First-principles data

1. SrO2 (I4/mmm): HSE06 calculated Eg^dir 4.68 eV
2. GaCuSiTe4 (110) surface (I-4), against: TiO2: HSE06, with the vacuum from r²SCAN+rVV10 IP (HSE06) 5.63 eV, HSE06 electron affinity 4.07 eV
3. PbPo(BO3)2 (R-3): r²SCAN+rVV10, averaged at 300 K direction-averaged hole mass 0.84 m_e
4. ZrNiH (Cmcm): r2SCAN net spin moment 0.00 μB per atom
5. Ba3Ca2LaSi3 (Pmmn), (101) surface: PBE E_surf 0.50 J/m^2
6. Hg center in Al8Ga28N36: HSE06 momentum matrix elements and transition energies Cn,rad 0.628 10⁻¹³ cm³/s
7. Heusler FeCo2Ge (210) surface (Fm-3m): RPBE Ea(N2(g) dissociative adsorption, RPBE) 1.34 eV, ΔE‡(N2* dissociation, RPBE) 1.82 eV, DFT-RPBE transition state energy for dissociative chemisorption of N2 1.34 eV, RPBE E_ads(N2, molecular) -0.47 eV, dissociative chemisorption energy of N2 with fragments on neighbouring sites at the RPBE level 0.63 eV
8. ZrMgAs2 (I4_1/amd): r2SCAN E_form -0.96 eV atom⁻¹
9. ordered Cd0.2Zn0.8Cl2 (P4_2/n): r²SCAN+rVV10 E_form -1.40 eV atom⁻¹
10. La2BaO2F4 (I4/mmm): r²SCAN+rVV10 net spin moment 0.00 μB per atom
11. LiTl2BO3 (R3): r²SCAN+rVV10 volume 17.0 Å³ per atom
12. NiLaGe3 (I4mm), hydrogen interstitial defect: r2SCAN H binding energy (one added atom) -0.83 eV, change in cell volume induced by one extra hydrogen atom 4.5 Å^3, M_tot(host cell + one H atom) − M_tot(host cell) 0.00 μB
13. Nd2CaN2Se (P6_3/mmc): r2SCAN ρ 6.09 g cm⁻³
14. WS2 containing 10^19.5 Nb atoms/cm³, grown at 1100 °C and anion richness 0.85 (0 = anion-poor, 1 = anion-rich): r²SCAN (remark: an upper limit) log10 of the compensating charge concentration in cm⁻³ 12
15. BiAl5Mn4 (P4/nmm): r2SCAN ρ 5.68 g cm⁻³, cohesive energy 3.55 eV atom⁻¹, density of states at the Fermi level 0.346 per eV per atom
16. fourfold vacancy beside Ti and Mg in polar HfO2 at Δμ(O) = −4.5 eV: HSE06 first-electron thermal trap depth below the CBM 2.40 eV, effective U 0.949 eV, E_bind 1.98 eV